According to DFT (r2SCAN), tetragonal Sr2AgZn4Si3 (space group P-4m2, No. 115) has a reflectance (450 nm) of 53 %, a reflectance (550 nm) of 49 %, a reflectance (633 nm) of 45 % and a reflectance (650 nm) of 45 %. According to r2SCAN+rVV10, triclinic C8H8Cl2CuNO2 (space group P-1, No. 2) has an electron mass (at 14° from [01−1]) of 2.9 m_e and an electron mass (at 10° from a) of 6.0 m_e.